DFT results

Cs2AuH5 (No. 107) by PET-OMat-S (machine-learned potential) → enthalpy of formation -0.19 eV atom⁻¹
HfTiSi2O8 (I-4m2), on the lattice of HfSnSi2O8 by DFT-HSE06 → theoretical min. direct gap 4.195 eV
CuHg2GaSe4 (I-4) by DFT-r2SCAN (remark: without LO-TO splitting) → ω_max(Γ) 239 cm⁻¹
Al4P3As (R3m), at 6 GPa by DFT-r2SCAN → a-axis length 3.827 angstrom, c-axis length 37.50 angstrom, calculated density 2.889 g/cm3, mean NN distance 2.331 angstrom, minimum first-shell distance around As 2.372 angstrom, longest center-to-vertex distance in the As coordination polyhedron 2.399 angstrom
BaRhGa (No. 129), same cell size and shape as SrRhGa by DFT-r2SCAN (remark: without LO-TO splitting) → ω_max(Γ) 235 cm⁻¹
WSSe (No. 160), under biaxial strain of +1.5% in the (0001) plane by GFN1-xTB (tight binding) (remark: doubtful: it relaxed to a cell whose proportions differ from the given one's by over 8%) → E_strain 5.370 meV/atom, mean in-plane stress σ_∥ (positive = tensile) 3.196 GPa
WTi5C4Si2 (No. 156) by DFT-r2SCAN → e-ph resistivity at room temperature (I ∥ ab) 23.11 μΩ·cm, phonon-limited resistivity along the c axis at room temperature 39.78 μΩ·cm, electron-phonon interaction constant lambda 0.365, electron mean free path at room temperature 7.575 nm
Ga2Al3As5 (No. 5) by PET-OMAD-S (machine-learned potential) → average volume per atom 22.9 Å3/atom